Within r2SCAN solubilities by mass action, with pair-diffusion equations, 80 nm of Ge with 2×10²⁰ cm⁻³ P on 5×10¹⁷ cm⁻³ Ga, after 1300 s at 650 °C is found to have an active dopant concentration at zero depth of 3.53 10¹⁹ cm⁻³.